Calculations on Au3Sn3BiSb2 [P1] with vdW-DF2 (remark: doubtful: it includes the strain energy of another functional's geometry) yield an energy of mixing from AuSnSb and AuSnBi in the R3 structure of -0.427 meV/atom.
With r2SCAN+D3(BJ)-ATM, we obtain for the neutral selenium self-interstitial in AcBiK$_2$Se$_4$ [P2/m] (pure-element reservoirs, 32-atom supercell) (remark: doubtful: it includes the strain energy of another functional's geometry) a defect formation energy of 0.51 eV.